Computed values

Task: estimate the r2SCAN meta-GGA result for triclinic Y9Fe4Ni2 in P-1.
Answer: maximum local moment m_max 2.54 Bohr magnetons, saturation magnetisation μ_0M_s 0.00 T, abs(P(EF)) 0.00 % and energetic preference for ferromagnetism over the lowest-lying alternative ordering -12 meV per magnetic atom

Q: What does r2SCAN meta-GGA give for monoclinic Sc3MoN5 in C2/m?
A: The maximum local moment m_max is 0.27 Bohr magnetons, the saturation magnetisation μ_0M_s is 0.00 T, the abs(P(EF)) is 0.00 % and the energetic preference for ferromagnetism over the lowest-lying alternative ordering is -5 meV per magnetic atom.

Task: estimate the r²SCAN+rVV10 result for La2V5Sb3 in P-3m1.
Answer: maximum local moment m_max 1.14 Bohr magnetons, saturation magnetisation μ_0M_s 0.00 T, abs(P(EF)) 0.00 % and energetic preference for ferromagnetism over the lowest-lying alternative ordering -12 meV per magnetic atom

Task: estimate the r2SCAN meta-GGA result for trigonal KTiCd5 in P3m1.
Answer: maximum local moment m_max 0.66 Bohr magnetons, saturation magnetisation μ_0M_s 0.01 T and abs(P(EF)) 1 %

Q: What does r2SCAN meta-GGA give for orthorhombic KMnMoO4F in Pna2_1?
A: The maximum local moment m_max is 4.09 Bohr magnetons, the saturation magnetisation μ_0M_s is 0.00 T and the energetic preference for ferromagnetism over the lowest-lying alternative ordering is -45 meV per magnetic atom.

Task: estimate the r²SCAN+U+rVV10 result for monoclinic CoSn2O6 in P2.
Answer: maximum local moment m_max 1.04 Bohr magnetons, saturation magnetisation μ_0M_s 0.03 T and energetic preference for ferromagnetism over the lowest-lying alternative ordering -16 meV per magnetic atom

Task: estimate the r²SCAN+U result for monoclinic BeMn2F6 in C2/c.
Answer: maximum local moment m_max 4.30 Bohr magnetons, saturation magnetisation μ_0M_s 0.00 T and energetic preference for ferromagnetism over the lowest-lying alternative ordering -9 meV per magnetic atom

Task: estimate the r²SCAN+U result for orthorhombic manganese uranate in Imma.
Answer: maximum local moment m_max 4.12 Bohr magnetons, saturation magnetisation μ_0M_s 0.75 T and energetic preference for ferromagnetism over the lowest-lying alternative ordering 5 meV per magnetic atom

Task: estimate the r2SCAN meta-GGA result for triclinic VMoCoAgZnSi in P1.
Answer: maximum local moment m_max 1.89 Bohr magnetons

Task: estimate the r2SCAN meta-GGA result for Cr3NiSi4 in R3.
Answer: maximum local moment m_max 2.12 Bohr magnetons, saturation magnetisation μ_0M_s 0.00 T, abs(P(EF)) 0.00 % and energetic preference for ferromagnetism over the lowest-lying alternative ordering -10 meV per magnetic atom

Task: estimate the r²SCAN+rVV10 result for trigonal InGeSb in P3 (remark: the magnetic order is undecided).
Answer: maximum local moment m_max 0.17 Bohr magnetons, saturation magnetisation μ_0M_s 0.00 T and abs(P(EF)) 18 %

Q: What does r2SCAN meta-GGA give for tetragonal SrV3Si2 in P4/mmm?
A: The maximum local moment m_max is 0.53 Bohr magnetons, the saturation magnetisation μ_0M_s is 0.00 T, the abs(P(EF)) is 0.00 % and the energetic preference for ferromagnetism over the lowest-lying alternative ordering is -4 meV per magnetic atom.